Simulation summary

| crystal | symmetry | theory | remark | ΔE_mix vs. R3̄m Zr₂PS₂ and R3̄m Zr₂PSe₂ [meV per atom] |
|---|---|---|---|---|
| Zr₄P₂Se₃S | Pm | HSE03+SOC | doubtful: it includes the strain energy of another functional's geometry | 0.456 |